Calculated properties

[rVV10] Cr2GeSiTe6 in No. 146: lowest optical phonon at the zone centre (negative if imaginary) = 73.04 cm⁻¹
[MACE-MPA-0 (machine-learned potential)] Pd2Ni2SiGe3 in Pm: lowest optical phonon at the zone centre (negative if imaginary) = 88.72 cm⁻¹
[MACE-MPA-0 (machine-learned potential)] CSi5Sn2 in No. 35: lowest optical phonon at the zone centre (negative if imaginary) = 67.50 cm⁻¹
[GGA-PBE] AlN, +3.6% uniaxial deformation along [11-20], cell otherwise fixed: lowest optical phonon at the zone centre (negative if imaginary) = 237.2 cm⁻¹, mean electronic relative permittivity = 4.626, long-wavelength refractive index (mean over directions) = 2.151 [experiment: unstrained AlN (P63mc): electronic permittivity = 4.6; unstrained AlN (wurtzite, P63mc): refractive index = 2.1 (at 555 nm, 300 K)]
[MACE-MPA-0 (machine-learned potential)] Bi2GeTe4, sheet, biaxial strain ε∥ = +1%: lowest optical phonon at the zone centre (negative if imaginary) = 25.41 cm⁻¹
[PET-MAD-S 1.6 (machine-learned potential)] N4NbRuZr2 in No. 65: lowest optical phonon at the zone centre (negative if imaginary) = -143.2 cm⁻¹
[SevenNet-l3i5 (machine-learned potential)] Cd4CuGaO6 in No. 10: lowest optical phonon at the zone centre (negative if imaginary) = -123.8 cm⁻¹
[GGA-PBEsol] Al3Cu in No. 139: lowest optical phonon at the zone centre (negative if imaginary) = 117.9 cm⁻¹